| Formula | Symmetry | Functional | net magnetization [μB/atom] |
|---|---|---|---|
| AmMoN3 | C2/c | r²SCAN | 1.20 |
| RbCrP2O5S2 | C2 | r²SCAN | 0.27 |
| Sr3Cu2TaO9 | P-3m1 | r²SCAN | 0.00 |
| LaFe₆Sn₆ | No. 191 | r²SCAN | 0.00 |
| Ca₃Fe₂W₂O₁₂ | No. 6 | r²SCAN+U | 0.00 |
| BiMgRuO₆ | No. 163 | r²SCAN | 0.00 |
| Na₅V₃F₁₂ | No. 189 | r²SCAN+U | 0.40 |
| K₃Pu₃VS₈ | No. 166 | r²SCAN+rVV10 | 1.07 |